orthorhombic TaNb$_{2}$Si$_{6}$ (I2$_{1}$2$_{1}$2$_{1}$, orthorhombic), I212121 order with 67% unlike pairs; DFT-LDA (remark: doubtful: it includes the strain energy of another functional's geometry); configurational energy (C222 ordering taken as zero) 0.054 meV/atom
monoclinic ordered Mg$_{0.4}$Cd$_{0.2}$Hg$_{0.4}$Te (C2, monoclinic); r2SCAN meta-GGA; configurational energy (C222 ordering taken as zero) -0.224 meV/atom
monoclinic ordered CaAl$_{1.5}$Ga$_{2.5}$ (Pm, monoclinic); DFT-LDA (remark: doubtful: it includes the strain energy of another functional's geometry); configurational energy (C222 ordering taken as zero) 31.97 meV/atom
orthorhombic Lu$_{2}$Co$_{3}$NiSi$_{4}$ (Ibam, orthorhombic), Ibam order with 25% unlike pairs; PET-OMat-S (machine-learned potential); configurational energy (C222 ordering taken as zero) -3.369 meV/atom
orthorhombic Zn$_{3}$STe$_{2}$ (C222, orthorhombic), P2 order; Stillinger-Weber (force field) (remark: doubtful: it relaxed to a cell whose proportions differ from the given one's by over 8%); configurational energy (C222 ordering taken as zero) -0.001 meV/atom